Simulation summary

| Crystal | Case | Theory | Remark | Result |
|---|---|---|---|---|
| NiAs-type SnCu | - | DFT-PBEsol | not checked against measurements | ρ₀λ product along a (constant mean free path approximation) 8.52 ×10⁻¹⁶ Ω m²; resistivity–mean free path product for transport along c, constant-λ approximation 10.1 ×10⁻¹⁶ Ω m²; orientation-averaged ρ₀λ figure of merit in the constant-mean-free-path approximation 8.99 ×10⁻¹⁶ Ω m² |
| aqueous cleavage of the Zn-O bond of Zn(OH)(H2O)2-OSn(OH)3 (a cluster model of an oxide of In, Ga, Zn or Sn, such as IGZO or ITO) by F⁻ | 3 additional explicit H₂O, etchant at 1 mol L⁻¹, path starting with binding of the new group at the metal center | r²SCAN-D4/SMD//B3LYP-D4 | this method missed its lab check; the change with temperature is unreliable; the metal has fewer neighbors than in many solids, so may react far more easily than its film; the metal may hold too few waters; ωB97M-V's barriers on metals are below measured ones; forms with a further bridge, which can be much lower, were left out | log10 of the per-bond transition state theory rate in s⁻¹ at 80 °C in 1 M etchant 7.5 |
| the reaction Rh(EtCp)(CO)2* + O* → Rh(cyclo[C(CHCH3)CHCHCHCH])(CO)2* + OH* on Rh(111) | - | harmonic transition-state theory on RPBE//rev-vdW-DF2 | a ligand is bound by another atom than usual; the barrier may be too low, as DFT didn't follow the whole path | log10 of the reverse reaction rate per site in s⁻¹ at unit coverages and 300 °C 8.7 |
| a-HfO$_2$ slab with 6.7 surface OH per nm² | reaction HfCp(OMe)3 → Hf(C5H5)(OMe)2* + OMe* (HfCp(OMe)3 = (cyclopentadienyl)trimethoxohafnium), surface cell area 1.19 nm², p = 10 Pa | transition-state theory on HSE06-D3(BJ)//r²SCAN+rVV10 | r2SCAN+rVV10 missed its lab check on sticking probabilities; a lower path may exist; one patch of a glass that a learned potential made; with estimated vibrations | log10 of the forward rate constant from the adsorbed state (s⁻¹) at 250 °C 1.4 |